Simulation summary

HSE06 predicts that the N$_\text{Si}$-S$_\text{Si}$ associate in diamond cubic silicon [Fd$\bar{3}$m, no. 227] (charge 0, spin 1/2, about C3v symmetry, nucleus: Si with 4 Si at 2.35 to 2.38 Å, 3.8 Å from the atom with the most spin, mean of 6 alike) (remark: the cell is far too small for this state; sensitive to the k-mesh) has a net spin on the atom (in its Voronoi cell) of 0.011 electrons, a net s spin on the atom (in its PAW sphere) of 0.002 electrons, a net p spin on the atom (in its PAW sphere) of 0.001 electrons and a net d spin on the atom (in its PAW sphere) of 0.001 electrons. r²SCAN on HSE06 geometries predicts that the Al$_\text{Hf}$-Ta$_\text{Hf}$ associate in o-hafnium oxide [Pca2$_{1}$, no. 29] (charge -1, spin 1/2, about C1 symmetry, nucleus: Ta with 7 O at 1.97 to 2.33 Å, part of the defect and with the most spin) (remark: the electron may be partly the host's own) has a net spin on the atom (in its Voronoi cell) of 0.683 electrons. HSE06 predicts that the Al$_\text{Zr}$-Y$_\text{Hf}$ associate in ordered Hf$_{0.5}$Zr$_{0.5}$O$_{2}$ [Pc, no. 7] (polar orthorhombic phase, Hf and Zr in alternate (001) planes, charge -1, spin 1/2, about C1 symmetry, nucleus: Hf with 7 O at 2.01 to 2.29 Å, 3.22 Å from the atom with the most spin) (remark: this charge is never the stable one) has a net spin on the atom (in its Voronoi cell) of -0.003 electrons and a net d spin on the atom (in its PAW sphere) of -0.002 electrons. HSE06 predicts that the C$_\text{O}$-C$_\text{O}$ associate in baddeleyite (zirconia) (charge -1, spin 1/2, on the O site with 4 Zr at a mean 2.21 Å and the O site with 3 Zr at a mean 2.09 Å, about C1 symmetry, nucleus: Zr with 6 O at 2.08 to 2.29 Å and 1 C at 2.38 Å, 3.72 Å from the atom with the most spin) (remark: this charge is never the stable one) has a net spin on the atom (in its Voronoi cell) of 0.065 electrons, a net s spin on the atom (in its PAW sphere) of 0.006 electrons, a net p spin on the atom (in its PAW sphere) of 0.002 electrons, a net d spin on the atom (in its PAW sphere) of 0.042 electrons and a net f spin on the atom (in its PAW sphere) of 0.001 electrons. PBEsol on HSE06 geometries gives the B$_\text{C}$-B$_\text{C}$ associate in 3C-silicon carbide (3C polytype, charge -1, spin 1/2, about C2v symmetry, nucleus: Si with 3 C at 1.89 to 1.91 Å and 1 B at 1.96 Å, 1.96 Å from the atom with the most spin, mean of 2 alike) a net spin on the atom (in its Voronoi cell) of 0.059 electrons. r²SCAN on HSE06 geometries gives N on As's site next to Sn on Ga's site in zinc-blende GaAs [F-43m] (charge 0, spin 1/2, about C3v symmetry, nucleus: Sn with 1 N at 2.37 Å and 3 As at 2.67 to 2.68 Å, part of the defect, 2.37 Å from the atom with the most spin) (remark: a mean over unlike nuclei or directions) a net spin on the atom (in its Voronoi cell) of 0.189 electrons. HSE06 gives the Va$_\text{In}$-H$_\text{i}$ associate in zinc-blende indium phosphide (charge -1, spin 1/2, about Cs symmetry, nucleus: In with 4 P at 2.55 to 2.57 Å, 2.56 Å from the atom with the most spin) a net spin on the atom (in its Voronoi cell) of 0.001 electrons, a net s spin on the atom (in its PAW sphere) of -0.004 electrons, a net p spin on the atom (in its PAW sphere) of -0.007 electrons and a net d spin on the atom (in its PAW sphere) of 0.009 electrons.